compound, symmetry, method, result
monoclinic Li3Ca2TaO6, C2/m, r2SCAN+SOC, VB spin splitting 0.00 meV; linear-in-k valence-band spin-splitting parameter 0.00 eV Å; magnitude of the conduction-band spin splitting 0.00 meV; conduction-band spin-splitting constant α 0.00 eV Å
tetragonal SrPd4Ga8, I4/mmm, DFT (r2SCAN), Bader partial charge averaged over Sr sites 1.34 e; Bader partial charge averaged over Pd sites -0.68 e; Bader partial charge averaged over Ga sites 0.17 e
trigonal BaTaSbS6, P312, r2SCAN+rVV10, 3p orbital population per S atom (occupied states) 4.7; normalized first moment of the occupied S 3p projected density of states about the VBM -1.93 eV
rhombohedral SrScBi2, R-3m, r2SCAN+rVV10, "optical dielectric constant (real part, 633 nm) 3.9; ε2 at 633 nm 10"
rhombohedral BiMoF6, R-3, r2SCAN+U shifted to the HSE06 gap, ordinary refractive index at 589 nm 1.71; refractive index n in the crystallographic c direction at λ = 589 nm 1.74
tetragonal LaPdGeN, P4/nmm, DFT (r2SCAN), computed Eg 0.00 eV
Fe4Ni2GeSi, P-4m2, DFT (r2SCAN), saturation magnetic polarisation Js 1.39 T; spin polarisation at the Fermi level -20 %
orthorhombic LiBaSbSe3, Pbam, r2SCAN+rVV10, energy above the convex hull 0.0 meV atom⁻¹; cohesive energy per atom 3.77 eV atom⁻¹; mass per unit volume 4.75 g/cc; ΔHf (incl. SOC) -1.311 eV atom⁻¹